Calculated properties

compound; symmetry; theory; remark; energy of mixing from Zr2Pt2GeSn and Zr2Pt2PbSn in the R3m structure [meV/atom]
Zr4Pt4PbGeSn2; #8; optB86b-vdW; doubtful: it includes the strain energy of another functional's geometry; 3.177